DFT results

[Stillinger-Weber (force field)] WMoSe4, sheet, +1.6% uniaxial strain along a shortest lattice vector: strain energy Es = 2.769 meV atom⁻¹, σ2D (uniaxial, tensile positive) = 1.767 N/m
[LAK] rock-salt CsI, +3% biaxial strain in the (001) plane: strain energy Es = 9.084 meV atom⁻¹, average in-plane stress (tensile positive) = 0.789 GPa